La3LuLi4O4 (I4mm, No. 107) by PBEsol -> lowest optical phonon at the zone centre (negative if imaginary) -66.48 cm⁻¹
Mg2AuAg (I-4m2, No. 119) by PBEsol -> lowest optical phonon at the zone centre (negative if imaginary) 90.87 cm⁻¹, resistivity from phonons at 300 K (in the basal plane) 4.422 μΩ cm, resistivity from phonons at 300 K (along c) 8.084 μΩ cm, electron-phonon coupling constant λ 0.186, electrons' mean free path at 300 K 27.51 nm